Simulation summary

a regular As-As bond with an added O atom near the Al$_{2}$O$_{3}$/As-terminated GaAs(001) interface (1.0 Å into the GaAs from interface 1, the upper As-terminated (001) face of GaAs against Al2O3) was studied in HSE06 hybrid DFT (remark: one site in one model; the passivant doesn't stay bonded at the defect; the defect moves or rebonds away from this site; includes a wider rearrangement of the stack; this method missed its lab check), where its (0/-2) charge transition level above the VBM of GaAs equals 0.66 eV. Within r2SCAN meta-GGA, an H interstitial defect near the HfO$_{2}$–GaAs(110) interface (0.0 Å into the GaAs from interface 2, the lower (110) face of GaAs against HfO2, bonded to 1 H at charge +1, bonded to 1 Hf at charge -1) (remark: one site in one model; a metastable level in HSE06; the defect moves or rebonds away from this site; the same calculation in HSE06 missed its lab check) is found to have a (0/-1) charge transition level above the VBM of GaAs of 0.32 eV.